Q: What does WC give for trigonal LaAsIn2O6 [P-3m1]?
A: The electron band mass is 1.02 m0.

Q: What does GFN1-xTB (tight binding) give for cubic SnC7 [P-43m]?
A: The electron band mass is 0.43 m0.

Task: estimate the GGA-PBEsol result for monoclinic Ga2InAl5Sb2As6 [Pm].
Answer: electron band mass 0.07 m0

Q: What does GGA-PBE give for tetragonal C5SnN8 [I-4]?
A: The electron band mass is 1.20 m0.